Simulation summary

Cr4MnCdSe8 in F-43m, cubic
functional: MACE-MPA-0 (machine-learned potential)
remark: without LO-TO splitting
highest phonon wavenumber at q = 0 (without LO–TO splitting): 269 1/cm